Computed values

| formula | case | method | remark | ΔΔE_TS (covered − clean, each vs. gas phase) [eV] |
|---|---|---|---|---|
| reaction H$_{2}$* + Cl* → HCl* + H* on Co/Si-terminated CoSi(100) precovered with 8.5 Cl per nm² | A = 1.17 nm² | RPBE//rev-vdW-DF2 | the barrier may be too high, as the path starts above the reactants' lowest state; the surface itself rearranges; it binds differently on the clean surface; the clean surface's value is doubtful | 2.11 |